* bare Ru(0001), reaction Hf(MeCp)2Me(OMe) → Hf(MeCp)2(OMe)* + Me* (Hf(MeCp)2Me(OMe) = methoxo(methyl)bis(methylcyclopentadienyl)hafnium) at a full inhibitor layer of acetic acid (bound by AcOH → C2H3O2* + ½ H2; 7.6 per nm²), less one molecule per cell,, 1.57 nm² cell, gas at 10 Pa: transition-state theory on r2SCAN+rVV10 (remark: not checked against measurements; a surface atom is drawn up, over an unknown barrier; from a constrained structure, not a true saddle; the final products' energy is unknown; the inhibitors move aside, over an unknown barrier; with estimated vibrations) log10 of the net rate per site in s⁻¹ at 150 °C, for this reaction in the absence of competing ones -49.7, log10 of the net rate per site in s⁻¹ at 250 °C, for this reaction in the absence of competing ones -41.1, log10 of the net rate per site in s⁻¹ at 350 °C, for this reaction in the absence of competing ones -35.2